{"compound": "ScRh", "space_group": "R-3m", "method": "DFT-HSE06", "calculated E_gap [eV]": 0.00, "experimental value": "ScRh (CsCl type, Pm-3m): band gap 0 eV (a metal, no gap)"}